Calculated properties

Calculations on KRbTl<sub>2</sub>O<sub>2</sub> (Cm) (-2.4% biaxial strain in the (010) plane, other dimensions held) with DFT (PBEsol) (remark: without LO-TO splitting) yield a highest-frequency Γ mode without LO–TO splitting of 368 cm^-1.

With DFT (PBEsol), we obtain for Rb<sub>2</sub>CaZnF<sub>6</sub> (Fm-3m) (remark: without LO-TO splitting) a highest-frequency Γ mode without LO–TO splitting of 487 cm^-1.

With DFT (PBEsol), we obtain for GeSi<sub>4</sub>C<sub>4</sub>Sn (I-4) (-0.75% uniaxial strain along [001]) (remark: without LO-TO splitting) a highest-frequency Γ mode without LO–TO splitting of 762 cm^-1.

With PET-MAD-S 1.6 (machine-learned potential), we obtain for Ti<sub>4</sub>S<sub>7</sub>Te (R3m) (remark: without LO-TO splitting) a highest-frequency Γ mode without LO–TO splitting of 377 cm^-1.

With DFT (PBEsol), we obtain for CaB2Se4 (Cccm) (remark: without LO-TO splitting) a highest-frequency Γ mode without LO–TO splitting of 717 cm^-1.

Calculations on Mg<sub>4</sub>Bi<sub>2</sub>AsPO<sub>12</sub> (Amm2) (at 6 GPa) with DFT (PBEsol) (remark: without LO-TO splitting) yield a highest-frequency Γ mode without LO–TO splitting of 1119 cm^-1.

Calculations on Cu3Sn (P63/mmc) (+3% biaxial strain in the (11-20) plane) with BEEF-vdW (remark: without LO-TO splitting) yield a highest-frequency Γ mode without LO–TO splitting of 191 cm^-1.

With DFT (r2SCAN), we obtain for W<sub>3</sub>Mo (Pm-3n) (remark: without LO-TO splitting) a highest-frequency Γ mode without LO–TO splitting of 249 cm^-1.

With rVV10, we obtain for TiSeTe (P63mc) (remark: without LO-TO splitting) a highest-frequency Γ mode without LO–TO splitting of 285 cm^-1.

Calculations on In<sub>3</sub>O<sub>2</sub> (R-3m) with hybrid DFT (HSE06) (remark: without LO-TO splitting) yield a highest-frequency Γ mode without LO–TO splitting of 381 cm^-1.

Calculations on V<sub>2</sub>Fe (P-3m1) with HISS (remark: without LO-TO splitting) yield a highest-frequency Γ mode without LO–TO splitting of 336 cm^-1.

Calculations on CsRbS (R-3m) with PET-OMAD-S (machine-learned potential) (remark: without LO-TO splitting) yield a highest-frequency Γ mode without LO–TO splitting of 163 cm^-1.

Calculations on GaAlB<sub>2</sub>N<sub>4</sub> (R3m) with MACE-MPA-0 (machine-learned potential) (remark: without LO-TO splitting) yield a highest-frequency Γ mode without LO–TO splitting of 1097 cm^-1.

Calculations on B19 TiPd (Pmma) (+1.12% shear strain between [001] and [100]) with DFT (PBEsol) (remark: without LO-TO splitting) yield a highest-frequency Γ mode without LO–TO splitting of 248 cm^-1.

Calculations on MnSeF (P3m1) with DFT (LDA) (remark: without LO-TO splitting) yield a highest-frequency Γ mode without LO–TO splitting of 320 cm^-1.

With vdW-DF-C09, we obtain for RbLiCdF<sub>6</sub> (P312) (remark: without LO-TO splitting) a highest-frequency Γ mode without LO–TO splitting of 432 cm^-1.

With DFT (PBEsol), we obtain for Al5BN6 (P31m) (+1% uniaxial strain along [0001]) (remark: without LO-TO splitting) a highest-frequency Γ mode without LO–TO splitting of 795 cm^-1.

With MACE-MPA-0 (machine-learned potential), we obtain for BaPdZn2 (R-3m) (remark: without LO-TO splitting) a highest-frequency Γ mode without LO–TO splitting of 162 cm^-1.

Calculations on AuAlS<sub>2</sub> (P6<sub>3</sub>/mmc) with PET-OMat-S (machine-learned potential) (remark: without LO-TO splitting) yield a highest-frequency Γ mode without LO–TO splitting of 483 cm^-1.

With DFT (PBEsol), we obtain for A15 Cr<sub>3</sub>Si (-3.6% biaxial strain in the (001) plane) (remark: without LO-TO splitting) a highest-frequency Γ mode without LO–TO splitting of 492 cm^-1.

With DFT (PBEsol), we obtain for CsRbSbF<sub>5</sub> (Amm2) (+1.6% biaxial strain in the (100) plane) (remark: without LO-TO splitting) a highest-frequency Γ mode without LO–TO splitting of 520 cm^-1.

With PET-OMat-S (machine-learned potential), we obtain for NbMoAl (Imma) (remark: without LO-TO splitting) a highest-frequency Γ mode without LO–TO splitting of 496 cm^-1.

Calculations on SrCdSi (P6<sub>3</sub>/mmc) (on the lattice of SrAgSi) with DFT (PBEsol) (remark: without LO-TO splitting) yield a highest-frequency Γ mode without LO–TO splitting of 329 cm^-1.

With DFT (PBEsol), we obtain for InSnSb (P6<sub>3</sub>mc) (remark: without LO-TO splitting) a highest-frequency Γ mode without LO–TO splitting of 133 cm^-1.